Computed values

At the PET-MAD-S 1.6 (machine-learned potential) level, a 2D sheet of In<sub>2</sub>GaSe<sub>2</sub>S shows a mixing enthalpy ΔH<sub>mix</sub> with respect to In<sub>2</sub>GaSe<sub>3</sub> and In<sub>2</sub>GaS<sub>3</sub> in the same 2D structure of 1.641 meV atom⁻¹.